First-principles data

Q: What does r²SCAN+rVV10 give for CsZrBrCl6 in C2/m?
A: The theoretical least direct gap is 2.10 eV.

Q: What does HSE06+D3 give for demicheleite-(Cl) (bismuth sulfochloride)?
A: The theoretical least direct gap is 2.58 eV, the density is 6.26 g/cm³ and the energy above competing phases is -27 meV/atom.
As measured, it has a band gap of 1.89 eV (SbSI type) and a density of 6.04 g/cm³ (298 K, X-ray).